Cu (space group Fm-3m, cubic), (111) cleavage with W replacing Cu atoms at the fracture plane, tungsten sheet concentration 4.52/nm², equivalent to 1 in every 4 primitive planar cells, neutral supercell, split at an interlayer distance of 2.06 Å; RPBE on rescaled r2SCAN geometries (remark: the same calculation in r2SCAN missed its lab check); change in relaxed work of separation per W atom (bulk-to-surface segregation energy, negative if embrittling): 0.53 eV; change in relaxed work of separation ΔW_sep/W_sep,0 relative to the pure crystal: 16.2 %